DFT results

| Compound | Symmetry | Method | Remark | Result |
|---|---|---|---|---|
| MgCdZn4S6 | Pmm2 | PBEsol | - | directional harmonic mean hole mass ⟨1/mh*⟩⁻¹ 0.477 m_0; G_VRH 27.12 GPa; Young's modulus E in the Hill approximation 72.23 GPa; Poisson's ratio from the Hill-averaged bulk and shear moduli 0.332; polycrystalline P-wave velocity 5.211 km s⁻¹ |
| CaPb2Br6 | R-3m | r²SCAN+rVV10 | doubtful | directional harmonic mean hole mass ⟨1/mh*⟩⁻¹ 1.205 m_0 |
| Cs2ScLuS4 | P-3m1 | r²SCAN+D3(BJ)-ATM | - | directional harmonic mean hole mass ⟨1/mh*⟩⁻¹ 0.651 m_0 |
| Cd4SSe2Te | P-4m2 | TASK | - | directional harmonic mean hole mass ⟨1/mh*⟩⁻¹ 0.371 m_0 |
| ZrPd2O6 | P-31m | r²SCAN | - | directional harmonic mean hole mass ⟨1/mh*⟩⁻¹ 1.436 m_0 |
| CaPbHf2O6 | Imm2 | MVS | - | directional harmonic mean hole mass ⟨1/mh*⟩⁻¹ 1.468 m_0 |
| AgAuAlGaSe4 | I-4 | r²SCAN | - | directional harmonic mean hole mass ⟨1/mh*⟩⁻¹ 0.270 m_0; maximum zone-centre phonon frequency ω_max of the modelled cell 345.0 1/cm |
| InGaAl2O6 | R-3 | r²SCAN | doubtful | directional harmonic mean hole mass ⟨1/mh*⟩⁻¹ 1.929 m_0 |
| CaCdOSe | P63mc | PBEsol | - | directional harmonic mean hole mass ⟨1/mh*⟩⁻¹ 0.342 m_0; G_VRH 26.82 GPa; Young's modulus E in the Hill approximation 70.43 GPa; elastic tensor component C11 101.3 GPa; elastic tensor component C12 47.04 GPa |
| YInW2O8 | P-3m1 | r²SCAN | doubtful | directional harmonic mean hole mass ⟨1/mh*⟩⁻¹ 2.106 m_0 |
| Co4As2P2SeS3 | P1 | r²SCAN | doubtful | directional harmonic mean hole mass ⟨1/mh*⟩⁻¹ 0.470 m_0 |
| KNaCdO2 | C2/m | MVS | doubtful | directional harmonic mean hole mass ⟨1/mh*⟩⁻¹ 1.202 m_0 |